First-principles data

r2SCANh gives wurtzite-derived CdGeN2 a magnetic moment per atom of 0.0 μB per atom. r2SCAN+rVV10 predicts that HgBeSe2 in I-42d has a magnetic moment per atom of 0.0 μB per atom. r²SCAN predicts that Sr5Bi3 intermetallic in P63/mcm (remark: the magnetic order is undecided) has a magnetic moment per atom of 0.1 μB per atom. r²SCAN predicts that Al1 Be1 Cu1 Mg1 S4 in I-4 has a magnetic moment per atom of 0.0 μB per atom. r²SCAN gives B1 Na1 O4 Si1 in P21/c a magnetic moment per atom of 0.0 μB per atom. r²SCAN gives the tungsten molybdenum oxide WMoO6 in R3 a magnetic moment per atom of 0.0 μB per atom. PBEsol predicts that Bi1 Cs1 O6 Ra1 Te1 in R-3m has a magnetic moment per atom of 0.0 μB per atom. r2SCAN+rVV10 gives B16 Bi7 Hf12 K1 in P3m1 (remark: the magnetic order is undecided) a magnetic moment per atom of 0.0 μB per atom. r²SCAN gives the barium platinum zinc silicide Ba3Pt2ZnSi3 in P-62m a magnetic moment per atom of 0.0 μB per atom. HSEsol predicts that Ca6La5InGa18O6S36 in P1 has a magnetic moment per atom of 0.0 μB per atom. r²SCAN predicts that the potassium hafnium titanium nitride KHfTi2N4 in R3m has a magnetic moment per atom of 0.0 μB per atom. HSE06+D3 gives Al1 F1 Mg1 O5 Sc2 in R3m a magnetic moment per atom of 0.0 μB per atom. r²SCAN gives the titanium tantalum niobium nitride Ti26Ta3Nb3N32 in R3m a magnetic moment per atom of 0.0 μB per atom. vdW-DF3-opt2 predicts that the rubidium lead iodide RbPb2I5 in I4/mcm has a magnetic moment per atom of 0.0 μB per atom. r²SCAN gives LaPdIn intermetallic in P-62m a magnetic moment per atom of 0.0 μB per atom. r²SCAN predicts that F1 H1 Na2 O12 Sb2 Te2 in Imm2 has a magnetic moment per atom of 0.0 μB per atom. r²SCAN gives Sm3RhTe2 in C2/m (remark: 4f moments left out) a magnetic moment per atom of 0.0 μB per atom. HSE06 gives the strontium tungsten oxide Sr3WO6 in P21/c a magnetic moment per atom of 0.0 μB per atom. r²SCAN predicts that the lanthanum bismuth gallium oxide La3Bi2Ga3O12 in Ia-3d has a magnetic moment per atom of 0.0 μB per atom. r2SCANh gives Ag23 O32 P7 Pb1 Zn1 in P1 a magnetic moment per atom of 0.0 μB per atom. r²SCAN predicts that the iron antimonide Fe5Sb4 in I4/m has a magnetic moment per atom of 1.3 μB per atom. r2SCAN+U+rVV10 gives Fe9Si13O29(OH)9N in P1 (remark: the magnetic order is undecided) a magnetic moment per atom of 0.5 μB per atom. PBEsol gives MgRe2Al in P4mm a magnetic moment per atom of 0.0 μB per atom. r²SCAN gives the yttrium silver gold oxide Y2AgAuO4 in P-6m2 a magnetic moment per atom of 0.0 μB per atom. r²SCAN gives Pt5Cu in Cmmm a magnetic moment per atom of 0.0 μB per atom. r²SCAN predicts that the potassium tantalum tungsten nitride KTa2W2N5 in P-6m2 has a magnetic moment per atom of 0.0 μB per atom. r2SCAN+rVV10 gives the aluminum antimonide AlSb in Pnnm a magnetic moment per atom of 0.0 μB per atom. PBEsol predicts that the hafnium tantalum carbide HfTa2C2 in R-3m has a magnetic moment per atom of 0.0 μB per atom. r2SCAN+U predicts that Ti21W2O48 in Amm2 has a magnetic moment per atom of 0.0 μB per atom. r2SCAN+rVV10 gives Bi4TeI in P-3m1 a magnetic moment per atom of 0.0 μB per atom. r2SCAN+rVV10 gives KNd2Co2Si2 in I4/mmm (remark: 4f moments left out; the magnetic order is undecided) a magnetic moment per atom of 0.2 μB per atom. r²SCAN predicts that the chromium rhodium telluride CrRhTe2 in P-3m1 has a magnetic moment per atom of 0.0 μB per atom.